Calculated properties

Cu (copper) (space group Fm$\bar{3}$m), Ni_Cu-N_i pair, 108-site supercell, 3.14 Å apart, sharing 3 host neighbours, N beside 6 Cu by r2SCAN → shortest nitrogen-copper distance 1.91 Å
freestanding (101)-oriented HfO$_2$ thin film 8 cation layers thick, cut from the ferroelectric orthorhombic Pca2_1 phase, polar axis c, with 3 HCl taken up on each face per 36 Å² cell by r2SCAN+rVV10 (remark: not checked against measurements; it may have no barrier to the lower form; only metastable) → average bond length in cation layer 7 from the positive polar surface 2.126 Å, average bond length in cation layer 8 from the positive polar surface 2.226 Å
reaction (Cp)* → CHCHCHCHCH* on Si-terminated Mo5Si3(110) by r2SCAN+rVV10//rev-vdW-DF2 (remark: not checked against measurements) → reaction energy for separately adsorbed reactants and products -0.34 eV
the aqueous cleavage of the Si-N bond of Si(NH2)2(OH)-NHSiH3 (a cluster model of silicon nitride) by water, 4 further explicit waters, in pure water, associative path by ωB97M-V/C-PCM//B3LYP-D4 (remark: this method missed its lab check) → Gibbs free energy of association of the separated reactants into the reactant complex at 25 °C 27.1 kJ mol⁻¹, Gibbs free energy of the first transition state (Si-O bond formation) relative to the separated reactants at 25 °C 71.6 kJ mol⁻¹, Gibbs free energy of the first intermediate (adduct) relative to the separated reactants at 25 °C 67.7 kJ mol⁻¹, ΔG‡ of TS2 (2 H transfers) measured from the separated reactants at 25 °C 70.4 kJ mol⁻¹, G(INT2, adduct) − G(separated reactants) at 25 °C 5.3 kJ mol⁻¹, Gibbs free energy of TS3 (H transfer) relative to the separated reactants at 25 °C 46.7 kJ mol⁻¹
a-In-Ga-O (cation ratio In:Ga = 1:2), Ga atom (bonded to 5 O; 3.40 Å from the defect) at an O vacancy (charge 0; the missing O was bonded to 2 In and 1 Ga; nearest metals Ga at 1.5 Å, In at 1.8 Å, In at 2.3 Å, Ga at 3.4 Å and Ga at 3.4 Å) by LAK on r2SCAN geometries (remark: such values missed their lab check; a learned potential made the glass) → ⁷¹Ga quadrupole coupling constant (C_Q) 27.2 MHz
rutile TiO$_2$ supercell of 12 formula units with 3 Ti replaced by B and another 1 B added interstitially, lowest arrangement found, stress-free, space group P1, the ideal rutile cell's axes a ≤ b, single domain at 0 K and fixed strain by r2SCAN+rVV10 with PBEsol's Born charges and ε∞ (remark: this method missed its lab check; the rutile cell is partly reconstructed; the rutile cell can't hold a distortion that may lower it; the cell is polar, so this may be a frozen ferroelectric's response; undoped rutile TiO2 comes out much too soft) → directionally averaged static relative permittivity ε$_r$ 43.6, static ε$_r$ (E ∥ a) 50.6, static permittivity ε$_b$ 43.0, static dielectric constant along c 37.2
rocksalt-structured SrO/BaO superlattice with (111) interfaces, 3 and 1 cation planes in turn, stress-free, space group R-3m, pseudocubic axes a ≤ b ≤ c by PBEsol on r2SCAN+rVV10 geometries (remark: not checked against measurements) → site-averaged aa component of the Sr Born effective charge tensor 2.47 e, mean Sr BEC along b 2.47 e, mean Z*$_{cc}$(Sr) 2.47 e, site-averaged aa component of the Ba Born effective charge tensor 2.72 e, mean Ba BEC along b 2.72 e, mean Z*$_{cc}$(Ba) 2.72 e
beta-Ga2O3 (space group C2/m), Ca on Ga's site next to Ge on Ga's site, charge 0, on the Ga site with 6 O at 1.94 to 2.07 Å and the Ga site with 4 O at 1.84 to 1.87 Å, atom: Ge with 4 O at 1.73 to 1.78 Å, part of the defect by r2SCAN → ground-state q$_{Bader}$(Ge) 2.45 e
bare AlN (10$\bar{1}$0) substrate, surface Al atom (bonded to H and 3 N; 0.1 Å above the adsorbate-free surface's top heavy atom) beside reacted SiH3(NMe2) (split into C2H8NSi (on Al and N) and H (on Al)), coverage 1.08 per nm² by r2SCAN ΔSCF on r2SCAN+rVV10 geometries (remark: its lab check passed, but had no case like this; other products may be lower) → Al 2p3/2 relative binding energy (substrate line set to zero) 0.50 eV, initial-state component of the Al 2p3/2 binding energy shift with respect to the substrate line 0.34 eV, relaxation contribution to the Al 2p3/2 chemical shift with respect to the substrate peak 0.16 eV
a-Ga-Zn-O (cation ratio Ga:Zn = 1:2), O atom (bonded to 1 Ga and 2 Zn; 3.36 Å from the defect) at an O vacancy holding one H (charge +1; as H on metal; the missing O was bonded to 3 Ga; nearest metals Ga at 1.8 Å, Ga at 1.9 Å, Ga at 2.5 Å, Zn at 3.4 Å and Zn at 3.6 Å) by r2SCAN (remark: such values missed their lab check; a learned potential made the glass; includes a lasting rearrangement of the glass) → oxygen-17 quadrupolar coupling C_Q 4.95 MHz, electric-field-gradient (EFG) asymmetry η 0.28
SiO$_2$/Al$_{0.25}$Ga$_{0.75}$N (polar faces), Al atom (bonded to 1 O at 1.81 Å and 3 N at 1.90 to 1.93 Å; bonded to the added O; 1.3 Å into the Al0.25Ga0.75N from the interface at the N face (000-1) of Al0.25Ga0.75N) at an N dangling bond (backed by two Al and one Ga) with O in place of the N (charge 0; 1.0 Å into the Al0.25Ga0.75N from the interface at the N face (000-1) of Al0.25Ga0.75N) in a stack by r2SCAN ΔSCF on HSE06 geometries (remark: atoms' shifts narrowly missed their lab check; one small model of the interface; the frozen core made Al's shifts 12% off in test molecules) → Al 2p core-level shift relative to the mean binding energy inside defect-free Al$_{0.25}$Ga$_{0.75}$N 0.77 eV
oxygen vacancy with incorporated chlorine near the interface between amorphous HfO$_2$ and the amorphous SiO$_2$ beneath it, 2.7 Å into the amorphous HfO2 from interface 1 by HISS (remark: one site in one model; the same calculation in HSE06 missed its lab check) → (+1/0) charge transition level above the a-HfO$_2$ VBM 5.14 eV
OH-terminated α-cristobalite SiO$_2$(101) with 4.9 single Si-OH groups per nm², band of the O-H stretch of OH bonded to Zr (the 3rd highest in wavenumber of 3 such; one mode per cell) at the reacting site before the step Zr-O-H* + HfCl4 → Zr-O-HfCl3* + HCl (earlier: ZrCl4 binds at O-H and loses Cl as HCl, then H2O replaces the grafted group's Cl with OH, releasing HCl (three times)), 1.6 nm² cell by PBEsol → ⟨d⟩ of the stretching bonds 0.973 Å
SnSSe-on-GaSe heterobilayer in the AbbA BcA stacking, SnSSe planes S-Sn-Se bottom to top, sites lettered from the bottom, anions in capitals, strained to a common lattice by HSE06 on r2SCAN+rVV10 geometries (remark: not checked against measurements) → computed band gap E$_g$ 1.11 eV
SiO2 on Si0.5Ge0.5(001) strained to Si, Si dangling bond (backed by two Si and one Ge, a centre of the Pb family) near the interface, 0.9 Å into the Si0.5Ge0.5 from interface 1, total charge 0, reaction: Si-F + H2O → Si-OH + HF by r2SCAN+rVV10 + transition-state theory with a kT/h prefactor (remark: one path at one site in one model; the reactants have a lower arrangement; not checked against measurements) → log10(k$_{forward}$ [s⁻¹]), ZPE included, at 125 °C 2.8, log10(k$_{forward}$ [s⁻¹]), ZPE included, at 400 °C 7.2
W(100) surface carrying 2.5 adsorbed fluorine atoms per nm², with no termination before adsorption, reaction 1/2 F2(g) → F(surface), 0.80 nm² cell by RPBE//r2SCAN+rVV10 (remark: r2SCAN+rVV10 missed its lab check; r2SCAN+rVV10's magnetism here may be an artefact) → integral reaction energy at this coverage, averaged from zero coverage -4.33 eV, mean differential reaction energy over the coverage step from 1.2 per nm² to this coverage -4.39 eV
gas-phase dissociative electron attachment e⁻ + NbO(OH)(OiPr)2 → NbO(OH)(OiPr) + OiPr⁻ by ωB97M-V//ωB97X-D3(BJ) (remark: not checked against measurements) → thermochemical reaction threshold ΔE(0 K) 2.96 eV
N replacing O near the interface of an amorphous HfO$_2$ layer on amorphous InGaZn$_4$O$_7$, 6.5 Å into the amorphous InGaZn4O7 from interface 2, at a site bonded to 1 Ga + 1 In + 2 Zn by r2SCAN (remark: one site in one model; a metastable level in HSE06; the glass itself may hold the carrier; the same calculation in HSE06 missed its lab check) → (0/-1) charge transition level above the a-InGaZn$_4$O$_7$ VBM 0.72 eV
Ge(100)-(2×1):Br with one Br per dimer atom, etch step (*Ge)2(*GeBr)GeBr + HF(g) → (*Ge)2(*GeBr)GeF + HBr(g) (HF replacing Br), 1.28 nm² cell by RPBE//r2SCAN+rVV10 (remark: r2SCAN+rVV10 missed its lab check on barriers) → intrinsic activation barrier (referenced to the adsorbed reactants) 0.91 eV, E$_{TS}$ (relative to separated reactants) 1.20 eV, E$_a$,rev (from adsorbed products) 0.99 eV, overall barrier height (greatest energy of any state above any preceding one, desorption steps included) 1.20 eV
(32$\bar{5}$4) TB in MoP (WC structure) by r2SCAN + Landauer transport (remark: this method missed its lab check on pure metals' clean boundaries) → Sharvin-corrected specific resistance 2.08 fΩ m², mean electron reflectance 58.6 %, ballistic Landauer conductance per unit area 0.2817 ×10¹⁵ S/m²
splitting of surface-bound MoOCl$_4$ into adsorbed MoOCl$_3$ and one chlorine adatom on the silicon-terminated (110) face of Mo$_3$Si precovered with 17.7 molybdenum atoms per square nanometer, 1.35 nm² cell by r2SCAN+rVV10//rev-vdW-DF2 (remark: the same calculation in rev-vdW-DF2 missed its lab check on clean surfaces' barriers; an adsorbed state may be short-lived; it may split as it lands) → activation barrier relative to the adsorbed reactant 0.32 eV
reaction Ir(CH2CH)(acac)* → Ir(acac)* + CH2CH* on Ir(100), acac: acetylacetonate by RPBE//rev-vdW-DF2 → activation barrier relative to the adsorbed reactant 0.55 eV
amorphous InGaZnO$_4$ with a low mass density of 5.53 g cm⁻³, Ga atom (bonded to 4 O; 2.80 Å from the defect) at interstitial H (charge +1; as a hydroxyl; nearest metals Zn at 2.4 Å, Ga at 2.7 Å, Zn at 2.8 Å, Ga at 2.8 Å and Zn at 2.9 Å) by r2SCAN (remark: not checked against measurements; a learned potential made the glass; without the cell's charged background, about 0.2 eV higher per unit of positive charge; with the core hole its sign may differ) → initial-state Ga 1s core-level shift (CLS) from the mean Ga binding energy in the defect-free film 0.15 eV, initial-state contribution to the Ga 1s binding energy shift, referenced to the same atom with no defect present 0.05 eV
N replacing O, plus added H, near the interface of an amorphous Al$_2$O$_3$ layer on amorphous In$_3$GaZn$_2$O$_8$, 6.9 Å into the amorphous In3GaZn2O8 from interface 1 by r2SCAN (remark: one site in one model; its depth differs with its charge; this method missed its lab check) → O–H separation at charge state +6 0.981 Å, harmonic O-H stretch frequency at charge +6 3443 cm-1, anharmonic ν(O-H), q = +6 3178 cm-1, harmonic O–deuterium stretch wavenumber, q = +6 2506 cm-1, anharmonic fundamental O–²H stretch wavenumber, charge state +6 2367 cm-1